DFT results

[HSE06+D3] Al2O2(CO3) (Pca21): theoretical direct band gap = 7.74 eV, mass per unit volume = 2.98 g/cc
[r²SCAN+rVV10] YBiIn2O6 (#73): E_f = -2.2 eV per atom
[r2SCAN] Sc2MoO6 (#60): mass per unit volume = 4.47 g/cc, decomposition energy ΔEd (compound minus competing phases) = 19 meV per atom, E_coh = 6.50 eV per atom
[r²SCAN+rVV10] Mn2GeTaSe6 (P3): mass per unit volume = 6.18 g/cc, decomposition energy ΔEd (compound minus competing phases) = 55 meV per atom, E_coh = 4.24 eV per atom, density of states at the Fermi level = 0.30 per eV per atom
[r2SCAN] FeIn2Si (#8): total magnetic moment per atom = 0.0 μB/atom
[rev-vdW-DF2] Rb3TaS6 (#4): total magnetic moment per atom = 0.0 μB/atom
[r2SCAN] Ca2YSe (#129): shear modulus = 18 GPa, Young's modulus of elasticity = 45 GPa
[r²SCAN+rVV10] FeScSe3 (#2): average volume per atom = 24 Å³/atom